Computed values

brannerite-type MgV2O6 by DFT-r2SCAN => bulk modulus 59 GPa
Mn4CoSiB2 (Amm2) by DFT-r2SCAN => bulk modulus 150 GPa
PbY2ZrO6 (C2) by DFT-r2SCAN => bulk modulus 128 GPa
ordered Sn0.75Ge0.25 (Pmma) by DFT-r2SCAN => bulk modulus 48 GPa
CaMnTi2O6 (P42mc) by r2SCAN+U => bulk modulus 186 GPa
Pd5Se (C2/m) by DFT-r2SCAN => bulk modulus 157 GPa
Fe4ZrO8 (C2) by DFT-r2SCAN => bulk modulus 134 GPa
Fe6GaGe (Fm-3m) by DFT-r2SCAN => bulk modulus 155 GPa
RbCuS (Cmcm) by r2SCAN+rVV10 => bulk modulus 21 GPa
DyFeO3 (P63cm) by DFT-r2SCAN => bulk modulus 172 GPa
TiO2 (Pnma) by DFT-r2SCAN => bulk modulus 24 GPa [experiment: TiO2 (phase not stated): bulk modulus = 208 GPa]
Nb6MnPd (Pm-3) by DFT-r2SCAN => bulk modulus 176 GPa
TiN by DFT-PBEsol => bulk modulus 302 GPa [experiment: bulk modulus = 318 GPa (rock-salt)]
Fe3Rh4In (Im-3m) by DFT-r2SCAN => bulk modulus 202 GPa
SbB2O3F3 (P-1) by r2SCAN+rVV10 => bulk modulus 29 GPa
BaNdV2O6 (P4/mmm) by DFT-r2SCAN => bulk modulus 194 GPa
Sc2Ti3IrO12 (P2/c) by r2SCAN+U => bulk modulus 209 GPa
AlSi2C2N (P63mc) by DFT-r2SCAN => bulk modulus 220 GPa
La3Ru (Pnma) by DFT-r2SCAN => bulk modulus 38 GPa
V3Tc2O10 (P42/mnm) by r2SCAN+U => bulk modulus 257 GPa
SrMn2Co2GaAl2As (P4mm) by DFT-r2SCAN => bulk modulus 72 GPa
ordered Zr1.5Ti0.5O3 (R3) by DFT-r2SCAN => bulk modulus 186 GPa
CuCrF8 (Cmcm) by r2SCAN+U+rVV10 => bulk modulus 23 GPa
Ni6SiB (Pmc21) by DFT-r2SCAN => bulk modulus 222 GPa